DFT results

1. monoclinic HfO2 (P21/c), W on Hf's site next to interstitial H, charge 0, spin 1/2, about C1 symmetry, nucleus: Hf with 7 O at 2.04 to 2.25 Å, 3.31 Å from the atom with the most spin: DD-PBE0 on HSE06 geometries local spin population from Voronoi analysis 0.001 electrons
2. 4H-carborundum, defect pair of a P dopant on a C site and a vanadium dopant on a Si site, 4H polytype, charge 0, spin 1, on the quasi-cubic site of C and the quasi-cubic site of Si, about C3v symmetry, nucleus: P with 3 Si at 2.15 to 2.16 Å and 1 V at 2.28 Å, part of the defect, 2.28 Å from the atom with the most spin: HSE06 local spin population from Voronoi analysis 0.018 electrons, integrated s spin density inside the atomic PAW sphere -0.007 electrons, net p-electron spin within the atom's projector augmented-wave sphere -0.021 electrons, d-orbital spin population in the atom's PAW sphere 0.019 electrons
3. alpha-aluminum(III) oxide (R-3c, #167), Nb dopant on an Al site (Nb_{Al}), charge +1, spin 1/2, about C1 symmetry, nucleus: Nb with 6 O at 1.90 to 2.09 Å, part of the defect and with the most spin: HSE06 local spin population from Voronoi analysis 0.766 electrons, integrated s spin density inside the atomic PAW sphere 0.006 electrons, net p-electron spin within the atom's projector augmented-wave sphere 0.007 electrons, d-orbital spin population in the atom's PAW sphere 0.771 electrons
4. elemental silicon, Ga–Te defect pair (Ga_{Si}–Te_{Si}), charge 0, spin 1/2, about C3v symmetry, nucleus: Si with 4 Si at 2.36 Å, 4.48 Å from the atom with the most spin, mean of 3 alike, the higher in isotropic coupling's size of 2 such: HSE06 (remark: the cell is far too small for this state; sensitive to the k-mesh) local spin population from Voronoi analysis 0.003 electrons, integrated s spin density inside the atomic PAW sphere 0.002 electrons
5. tetragonal rutile tin(IV) oxide, N–Zn defect pair (N_{O}–Zn_{Sn}), charge 0, spin 1/2, about C1 symmetry, nucleus: Sn with 5 O at 2.02 to 2.11 Å and 1 N at 2.16 Å, 2.16 Å from the atom with the most spin: r2SCAN on HSE06 geometries local spin population from Voronoi analysis -0.005 electrons
6. HfSiO4 (I41/amd), Mn on Hf's site, charge -1, spin 2, about C2v symmetry, nucleus: Hf with 8 O at 2.01 to 2.28 Å, 3.64 Å from the atom with the most spin, mean of 2 alike: DD-PBE0 on HSE06 geometries local spin population from Voronoi analysis 0.003 electrons
7. β-Si3N4 (P63/m), Ag on Si's site, charge -1, spin 1, about Cs symmetry, nucleus: Si with 4 N at 1.67 to 1.74 Å, 3.2 Å from the atom with the most spin: HSE06 local spin population from Voronoi analysis 0.003 electrons, integrated s spin density inside the atomic PAW sphere -0.001 electrons, d-orbital spin population in the atom's PAW sphere 0.005 electrons
8. zinc-blende Si0.5Ge0.5, Pt dopant on a Si site (Pt_{Si}), an ordered alloy, charge +1, spin 1/2, about C3v symmetry, nucleus: Si with 4 Ge at 2.40 Å, 7.92 Å from the atom with the most spin, mean of 3 alike: PBEsol on HSE06 geometries (remark: sensitive to the k-mesh) local spin population from Voronoi analysis 0.010 electrons
9. gallium monophosphide, O–Si defect pair (O_{P}–Si_{Ga}), charge -1, spin 1/2, about C1 symmetry, nucleus: Ga with 4 P at 2.37 to 2.39 Å, 7.09 Å from the atom with the most spin: r2SCAN on HSE06 geometries (remark: this charge is never the stable one) local spin population from Voronoi analysis 0.037 electrons
10. ZrSiO4 (I41/amd), P on Si's site next to a vacancy of O, charge 0, spin 1/2, about Cs symmetry, nucleus: Si with 4 O at 1.63 Å, 3.62 Å from the atom with the most spin: DD-PBE0 on HSE06 geometries local spin population from Voronoi analysis 0.006 electrons
11. sinoite (disilicon dinitride oxide), Cr dopant on a Si site (Cr_{Si}), charge 0, spin 1, about C1 symmetry, nucleus: Si with 1 O at 1.62 Å and 3 N at 1.72 Å, 3.06 Å from the atom with the most spin: PBEsol on HSE06 geometries local spin population from Voronoi analysis 0.010 electrons
12. beta-gallium sesquioxide, Ge–Zn defect pair (Ge_{Ga}–Zn_{Ga}), charge +1, spin 1/2, on the Ga site with 4 O at a mean 1.84 Å and the Ga site with 4 O at a mean 1.84 Å, about C1 symmetry, nucleus: Ga with 4 O at 1.82 to 1.87 Å, 3.23 Å from the atom with the most spin: r2SCAN on HSE06 geometries local spin population from Voronoi analysis -0.003 electrons
13. diamond-cubic Ge (Fd-3m), Pt on Ge's site, at the measured lattice, charge -1, spin 1/2, about Cs symmetry, nucleus: Pt with 4 Ge at 2.37 to 2.39 Å, part of the defect and with the most spin: r2SCAN on HSE06 geometries (remark: sensitive to the k-mesh) local spin population from Voronoi analysis 0.236 electrons
14. baddeleyite (zirconium(IV) oxide), Ir dopant on a Zr site (Ir_{Zr}), charge +3, spin 2, about C1 symmetry, nucleus: Zr with 7 O at 2.04 to 2.26 Å, 3.23 Å from the atom with the most spin: HSE06 local spin population from Voronoi analysis 0.000 electrons, integrated s spin density inside the atomic PAW sphere 0.002 electrons, net p-electron spin within the atom's projector augmented-wave sphere 0.001 electrons, d-orbital spin population in the atom's PAW sphere -0.003 electrons
15. tetragonal strontium titanium trioxide (I4/mcm, #140), Au dopant on a Ti site (Au_{Ti}), charge -2, spin 1/2, about C1 symmetry, nucleus: Au with 6 O at 2.09 to 2.33 Å, part of the defect and with the most spin: DD-PBE0 on HSE06 geometries (remark: this charge is never the stable one; some of the distortion may be the host's own) local spin population from Voronoi analysis 0.541 electrons
16. cubic diamond (carbon), Re on a lattice site (Re_{C}), charge 0, spin 1/2, about D2d symmetry, nucleus: C with 4 C at 1.52 to 1.55 Å, 3.93 Å from the atom with the most spin, mean of 4 alike: r2SCAN on HSE06 geometries local spin population from Voronoi analysis 0.005 electrons